Simulation summary

crystal & space group & method & highest Γ-point phonon frequency of the simulation cell [cm^-1] & mixing energy relative to BeTe and MgTe in the F$\bar{4}$3m structure [meV atom⁻¹] \\
\hline
Mg$_3$BeTe$_4$ & No. 215 & DFT-r2SCAN & 391.3 & 41.50 \\